DD-PBE0 gives an O vacancy holding one H in amorphous In-Al oxide (In:Al = 2:1) (Fermi level at the conduction band minimum, against ½O2 and ½H2) (remark: a learned potential made the glass; not checked against measurements; some of its traps are shallow in r2SCAN, and may ionise in a larger cell; at some sites another trap is over 1 eV lower) a site-to-site variation (standard deviation) of ΔHf for the defect with charge -1 of 0.78 eV. DFT-HSE06 predicts that interstitial H in amorphous In-Sc oxide (In:Sc = 5:1) (Fermi level at the conduction band minimum, against ½H2) (remark: a learned potential made the glass; not checked against measurements; some of its traps are shallow in r2SCAN, and may ionise in a larger cell) has a site-to-site variation (standard deviation) of ΔHf for the defect with charge -1 of 0.47 eV. DFT-r2SCAN gives a V_O filled by one H in amorphous In-Si-O, In:Si = 14:1 (EF = EC, with ½O2 and ½H2 as reference states) (remark: a learned potential made the glass; not checked against measurements) a site-to-site variation (standard deviation) of ΔHf for the defect with charge +1 of 0.47 eV. HISS predicts that interstitial F in amorphous In-Ga-Zn oxide (In:Ga:Zn = 1:1:2) (Fermi level at the conduction band minimum, against ½F2) (remark: a learned potential made the glass; not checked against measurements) has a site-to-site variation (standard deviation) of ΔHf for the defect with charge -1 of 0.35 eV. HISS gives a V_O filled by one H in amorphous In-W-O, In:W = 5:1 (EF = EC, with ½O2 and ½H2 as reference states) (remark: a learned potential made the glass; not checked against measurements; single trapped electrons weren't searched, and may be lower in hybrids) a site-to-site variation (standard deviation) of ΔHf for the defect with charge +1 of 0.43 eV. HISS gives a V_O filled by one H in amorphous In-Hf-O, In:Hf = 5:1 (EF = EC, with ½O2 and ½H2 as reference states) (remark: a learned potential made the glass; not checked against measurements) a site-to-site variation (standard deviation) of ΔHf for the defect with charge +1 of 0.38 eV. DFT-HSE06 predicts that O_i defect in amorphous In-Ga oxide, cation ratio In:Ga = 3:1 (EF = E_CBM, μ = ½E(O2)) (remark: a learned potential made the glass; not checked against measurements, and a related check on crystals missed) has a site-to-site variation (standard deviation) of ΔHf for the defect with charge 0 of 0.16 eV. HISS predicts that Cl at an interstitial site in amorphous In-Ga-Zn oxide (In:Ga:Zn = 5:1:3 at. ratio) (EF = E_CBM, μ = ½E(Cl2)) (remark: a learned potential made the glass; not checked against measurements) has a site-to-site variation (standard deviation) of ΔHf for the defect with charge -1 of 0.69 eV.